Calculated properties

With TASK, we obtain for C_O point defect close to the interface of amorphous Al2O3 on amorphous InGa3Zn2O8 (5.9 Å into the a-InGa3Zn2O8 from interface 1) (remark: one site in one model; the glass itself may hold the carrier; includes a wider rearrangement of the stack; an unsure charge correction; the same calculation in HSE06 missed its lab check) an Et − Ev (+6/+4), a-InGa3Zn2O8 of 2.65 eV. Calculations on O interstitial near the amorphous HfO2/amorphous InGa3Zn2O8 interface (3.4 Å deep in the a-HfO2 layer measured from interface 2, with bonds to 2 Hf and 1 O when charged +2, and to 3 Hf when charged -2) with TASK (remark: one site in one model; a metastable level in HSE06; the glass itself may hold the carrier; includes a wider rearrangement of the stack; not converged with the cell's size; the same calculation in HSE06 missed its lab check) yield an Et − Ev (+1/0), a-InGa3Zn2O8 of 0.64 eV.